Calculated properties

[r2SCAN meta-GGA] divanadium phosphide (Pnma): per-atom electron population of the occupied V(3d) states = 4.1, DOS-weighted average of E − EF over occupied V 3d states = -2.41 eV, per-atom electron population of the occupied P(3p) states = 3.7, DOS-weighted average of E − EF over occupied P 3p states = -5.31 eV